Simulation summary

SnSiO4 (space group C2221), (110) surface, 5.1 Å film / HSE06@PBE / computed smallest direct gap 4.736 eV